| formula | space group | system | theory | remark | result |
|---|---|---|---|---|---|
| MoF3 | R-3c | - | hybrid DFT (HSE06) | - | calculated VBM–CBM gap 4.07 eV |
| Ba(OH)2·H2O | Pnn2 | - | r2SCAN+rVV10 | - | net spin moment 0.00 Bohr magnetons per atom |
| BaGeWN4 | I-4 | - | PET-MAD, harmonic (on a structure that the potential relaxed and DFT didn't) | - | lowest zone-center optical phonon frequency (MLIP, imaginary shown as negative) 81 cm-1; maximum phonon frequency at Γ from a machine-learned interatomic potential (no NAC) 1075 cm-1; lowest cell-doubling zone-boundary phonon frequency (MLIP, imaginary modes shown as negative) 19 cm-1; frequency of the most unstable phonon mode with a machine-learned interatomic potential (negative, or 0 if all modes are stable) 0 cm-1; upper limit of the phonon spectrum predicted by an ML potential 1077 cm-1; ⟨ω_ph⟩ (ML potential) 384 cm-1 |
| SbTeCl | P3m1 | - | r2SCAN+D4 | - | net spin moment 0.00 Bohr magnetons per atom |
| Ca2ZrP2Cl2 | R-3m | - | DFT (PBE) | - | atomic volume 25.7 Å³/atom |
| KCaBi | Pnma | no spin | DFT (r2SCAN) | - | atomic volume 37.9 Å³/atom |
| Sr4Hg3O7 | R-3m | - | DFT (r2SCAN) | - | bulk elastic modulus 68 GPa |
| CsNaH2Se2 | I4/m | - | G₀W₀@r2SCAN, before the exciton | - | calculated fundamental gap from G0W0 without electron–hole interaction 5.10 eV |
| Cr3ReO7F | Amm2 | - | DFT (r2SCAN) | - | net spin moment 0.00 Bohr magnetons per atom |
| Cs2BiIO6 | Fm-3m | - | Slack's formula on r2SCAN+rVV10's elastic constants | - | κ_lat at 300 K from Slack's equation 6.7 W/(m·K) |
| NaCu2P | R-3m | - | hybrid DFT (HSE06) | - | calculated VBM–CBM gap 1.15 eV |
| MnTiN2 | P2/c | - | DFT (r2SCAN) | - | maximum local magnetic moment 3.91 μ_B; volume magnetization μ_0M 0.00 T; absolute DOS spin polarization at E_F 0.0 %; E(lowest non-FM order) − E(FM) -69 meV per magnetic atom |
| MgZr2I6 | P-3m1 | - | hybrid DFT (HSE06) | - | calculated direct band gap 1.46 eV |
| TlLu(CO3)2 | P321 | - | PBE0 | - | net spin moment 0.00 Bohr magnetons per atom |
| LiDyS2 | P-3m1 | - | r2SCAN+rVV10 | - | atomic volume 20.4 Å³/atom |
| CsNb6I11 | P6322 | - | r2SCAN+rVV10 | the magnetic order is undecided | net spin moment 0.00 Bohr magnetons per atom |